Task: estimate the DFT (r2SCAN) result for CuZnS2 in I-42d.
Answer: density 4.36 g/cm³, energy above competing phases 66 meV/atom, cohesive energy 3.39 eV/atom and states at Fermi level 0.74 per eV per atom

Task: estimate the r²SCAN+rVV10 result for Zn3AsP in I41/acd, No. 142.
Answer: density 5.28 g/cm³, energy above competing phases 4 meV/atom and cohesive energy 2.55 eV/atom

Q: What does DFT (r2SCAN) give for the titanium beryllium carbide Ti2Be2C3 in P63/mmc, No. 194?
A: The density is 4.00 g/cm³, the energy above competing phases is 133 meV/atom, the cohesive energy is 6.23 eV/atom and the states at Fermi level is 0.11 per eV per atom.

Q: What does DFT (r2SCAN) give for Ge2MoN4 in P63/mmc, No. 194?
A: The density is 6.15 g/cm³ and the cohesive energy is 5.00 eV/atom.

Experiment gives ZnAl2O4 (Fd-3m) a density of 4.58 g/cm³ (293 K).
Q: What does DFT (r2SCAN) give for gahnite (ZnAl2O4)?
A: The density is 4.62 g/cm³, the energy above competing phases is -66 meV/atom and the cohesive energy is 5.75 eV/atom.

Task: estimate the DFT (r2SCAN) result for RaThInP3 in Cmcm.
Answer: density 6.30 g/cm³ and cohesive energy 4.45 eV/atom

Task: estimate the r²SCAN+rVV10 result for MgHBr in R-3m, No. 166.
Answer: density 3.26 g/cm³, energy above competing phases 89 meV/atom and cohesive energy 2.78 eV/atom

Q: What does DFT (r2SCAN) give for ScSbO4 in P2/c?
A: The density is 5.47 g/cm³, the energy above competing phases is -88 meV/atom and the cohesive energy is 5.52 eV/atom.

Task: estimate the DFT (r2SCAN) result for Mn3SbN in P-4m2.
Answer: density 6.70 g/cm³, energy above competing phases 30 meV/atom, cohesive energy 3.76 eV/atom and states at Fermi level 0.15 per eV per atom

Experiment gives WO2 (P21/c) a density of 10.8 g/cm³.
Q: What does r²SCAN+U give for WO2 in C2/c?
A: The density is 9.11 g/cm³.

Task: estimate the DFT (r2SCAN) result for the yttrium niobium boride YNbB4 in P6/mmm, No. 191.
Answer: density 5.98 g/cm³, energy above competing phases -57 meV/atom, cohesive energy 6.68 eV/atom and states at Fermi level 0.16 per eV per atom

Q: What does r²SCAN+rVV10 give for GdOBr in P4/nmm, No. 129?
A: The density is 6.89 g/cm³, the energy above competing phases is -133 meV/atom and the cohesive energy is 6.09 eV/atom.